{"compound": "WMoS₃Se", "space_group": "Pmn2₁", "system": "nanosheet, 2-layer slab", "method": "r²SCAN+D3(BJ)", "hole mass (harmonic mean over directions) [m_e]": 1.096}
{"compound": "CaPtP", "space_group": "P2₁3", "method": "PBEsol", "remark": "doubtful: the average over energy may be far from the value at the Fermi level itself, and can even change the other way", "density of states within about 0.4 eV of the Fermi level [states/eV per atom]": 0.329}
{"compound": "Na₂ZnSn₂S₆", "space_group": "Fdd2", "system": "Li-for-Na substitution (Li_Na), 1 of 8 replaced", "method": "HSE06", "calculated widest gap near the Fermi level [eV]": 2.878, "calculated gap between filled and empty levels [eV]": 2.878, "measured": "undoped Na2ZnSn2S6 (orthorhombic, Fdd2): band gap = 2.71 eV"}
{"compound": "HfMnInS3", "space_group": "Cmcm", "system": "neutral In vacancy, 36-atom cell, from the pure elements", "method": "r²SCAN+rVV10", "remark": "not the ground state; doubtful: it includes the strain energy of another functional's geometry", "formation energy [eV]": -0.16}